Computed values

Crystal & System & Functional & Result \\
\hline
Ca-doped polar orthorhombic Hf$_{0.5}$Zr$_{0.5}$O$_{2}$ (Pca2₁) with Ca on 3.12% of cation sites and charge-compensating vacancies on 1.56% of O sites & (111) growth plane, -1% biaxial strain, disorder represented by a single quasi-random Zr$_{16}$Hf$_{15}$CaO$_{63}$ supercell & r²SCAN+rVV10 & volume per cation site 33.32 Å³; mean polar displacement of the anions from their fluorite sites 0.280 Å; mean in-plane stress (positive if tensile) -3.7 GPa \\
scandium-doped GaN, hexagonal BN-like polymorph with planarity enforced, 16.7% cation-site doping & lattice-matched in plane to wurtzite (0001), biaxially strained by +1%, one SQS supercell (Ga$_{40}$Sc$_{8}$N$_{48}$) & r²SCAN+rVV10 & volume per cation site 22.43 Å³; c/a ratio 1.485; mean in-plane stress (positive if tensile) -14.8 GPa \\
sphalerite-type GaN with Ca and Si occupying 16.7% and 16.7% of the cation sublattice, respectively & fully relaxed, single Ga$_{32}$Ca$_{8}$Si$_{8}$N$_{48}$ SQS & r²SCAN+rVV10 & volume per cation site 23.55 Å³ \\
polar orthorhombic (Pca21) ZrO$_{2}$ with La on 6.25% of the cation sites and Nb on 6.25% of the cation sites & stress-free, single Zr$_{28}$La$_{2}$Nb$_{2}$O$_{64}$ special quasirandom structure, collective polarization reversal through the nonpolar tetragonal intermediate & r²SCAN+rVV10 & volume per cation site (at the transition state) 34.67 Å³; computed band gap (at the transition state) 3.76 eV \\